DFT results

According to PBEsol+DMFT, orthorhombic V$_2$Ni$_3$ (Cmcm, orthorhombic) has a largest lasting magnetic moment of any d shell in the paramagnetic regime of 0.604 μ_B, a largest equal-time local magnetic moment of any d shell of 1.994 μ_B and a quasiparticle mass renormalization of 1.645. At the r²SCAN level, a neutral Ca-on-Sb antisite (5-fold site) in Ca2MgPd4Sb3 (P-4m2) (30-atom cell) shows an average outward breathing displacement of the defect's nearest neighbours of 0.243 angstrom and a largest displacement magnitude among host-lattice atoms of 0.374 angstrom. According to GGA-PBEsol, the neutral $\mathrm{V_{B}}$ defect (site 2 of 3) in monoclinic Ta$_3$W$_3$B$_4$ (C2, monoclinic) (30-atom cell) has a density of states within about 0.4 eV of the Fermi energy of 0.303 states/eV per atom. According to HSE, orthorhombic Ti$_3$Pd$_2$PtGe$_2$Si (Amm2, orthorhombic) has a calculated band gap of 0.00 eV. According to HSE, a (100)-oriented surface of tetragonal Sn$_2$HgBi$_2$ (P4/mbm, tetragonal) (4.3 Å film) has a density of states within about 0.2 eV of the Fermi energy of 0.071 states/eV per atom. According to r²SCAN, monoclinic Ca$_2$ScBiO$_6$ (P2$_1$/c, monoclinic) has a unit-cell edge length a of 5.570 angstrom, a unit cell dimension b of 5.769 angstrom and a cell length c of 9.739 angstrom. According to vdW-DF-C09, Zr2V3W (R-3m) has a density of states within about 0.4 eV of the Fermi energy of 1.378 states/eV per atom. According to HSE, the neutral $\mathrm{v_{P}}$ defect in triclinic MgMnVP$_2$O$_8$F$_2$ (P-1, triclinic) (30-atom cell) (remark: doubtful: the result may have an error that comes from the set-up or the analysis) has a maximum local spin moment of 3.195 μ_B. At the rev-vdW-DF2 level, the neutral $\mathrm{V_{Nb}}$ defect in hexagonal TiNbWN$_3$ (P-6, hexagonal) (36-atom cell) shows a density of states within about 0.4 eV of the Fermi energy of 0.217 states/eV per atom. According to GGA-PBEsol, orthorhombic Sr$_4$Ag$_2$Cu$_2$Bi$_3$As (Imm2, orthorhombic) has an atomic volume of 26.9 Å³ per atom. According to r2SCAN+D4, a (010)-oriented surface of monoclinic K$_2$Li$_3$Br$_5$ (C2/m, monoclinic) (4.2 Å film) has a calculated band gap of 5.31 eV. At the LDA level, a (100)-oriented surface of tetragonal SrMg$_2$Ir$_2$ (I4/mmm, tetragonal) (13.1 Å film) shows a calculated band gap of 0.00 eV. At the r2SCAN+D3(BJ)-ATM level, a (100)-oriented surface of orthorhombic Ga$_2$AlSb$_3$ (Cmc2$_1$, orthorhombic) (13.0 Å film) shows an E$_{vac}$ − E$_{VBM}$ of 4.93 eV. According to TM, the $\mathrm{Sn_{Ga}}$ defect in monoclinic In$_2$GaSb$_3$ (C2/m, monoclinic) (1 in 4) (remark: doubtful: it includes the strain energy of another functional's geometry) has an energy of substitution of 0.07 eV. According to r²SCAN, a neutral C vacancy (site 2 of 3) in NbSi4C5 (I-4m2) (50-atom cell) has an average outward breathing displacement of the defect's nearest neighbours of 0.109 angstrom. At the optPBE-vdW level, Li3Si (Immm) shows an atomic volume of 14.6 Å³ per atom. According to PET-OMat-S (machine-learned potential), monoclinic CuAlSeS (Cc, monoclinic) has a modulus of rigidity (Hill average) of 31.42 GPa, a Hill Young's modulus E$_H$ of 82.38 GPa, an ω$_{max}$(Γ) of the simulation cell of 413.1 cm-1, a Poisson's ratio (Voigt–Reuss–Hill average) of 0.311, a polycrystalline longitudinal sound velocity of 5.276 km/s and a polycrystalline transverse sound velocity of 2.762 km/s. At the HSE12 level, the (001) surface of LaFeF6 (Fm-3m) (8.5 Å film) shows a maximum local spin moment of 4.374 μ_B. At the PET-OMat-S (machine-learned potential) level, the neutral $\mathrm{Sc_{Au}}$ defect in cubic ScCo$_4$Au (F-43m, cubic) (24-atom cell, from the pure elements) shows a formation energy E$_f$ of -1.08 eV. At the GGA-PBEsol level, a (10-10)-oriented surface of hexagonal LaPdHg (P-62m, hexagonal) (20.0 Å film) shows an electron work function of 3.18 eV. According to r2SCAN+rVV10, the $\mathrm{Ge_{Ta}}$ defect in 2H-TaSe$_2$ (1 in 8) has an energy of substitution of 3.70 eV. According to GGA-PBEsol, a (010)-oriented surface of monoclinic Mg$_2$GeSiO$_6$ (P2$_1$/c, monoclinic) (5.0 Å film) has a surface energy γ of 1.26 J/m2. According to HSE, a (100)-oriented surface of tetragonal K$_2$MgSnTe$_4$ (I-42m, tetragonal) (8.6 Å film) has a calculated min. direct gap of 2.330 eV. According to MACE-MPA-0 (machine-learned potential), AgAu3Hg4S4 (P-1) has a Debye temperature Θ$_D$ from the average sound velocity of 103.2 K.